{"formula": "H-terminated diamond(111) with a LaSn3 overlayer", "xc": "r²SCAN", "interface energy per unit area [J/m^2]": -0.45}
{"formula": "c-BN(110) with a TiB overlayer", "xc": "r²SCAN", "interface energy per unit area [J/m^2]": 3.01}
{"formula": "diamond(110) with a TaRu overlayer", "xc": "r²SCAN", "interface energy per unit area [J/m^2]": 2.19}
{"formula": "GaSb(100) with an YGa2 overlayer", "xc": "r²SCAN", "interface energy per unit area [J/m^2]": 0.38}
{"formula": "AlGaAs2(001) with a TiN overlayer", "xc": "r²SCAN", "interface energy per unit area [J/m^2]": 1.62}
{"formula": "CdS(000-1) with an YAs overlayer", "xc": "r²SCAN", "interface energy per unit area [J/m^2]": -1.30}
{"formula": "YIr on GaAs(001)", "xc": "r²SCAN", "interface energy per unit area [J/m^2]": -0.27}
{"formula": "3C-SiC(110) with a ScGa2 overlayer", "xc": "r²SCAN", "interface energy per unit area [J/m^2]": 1.77}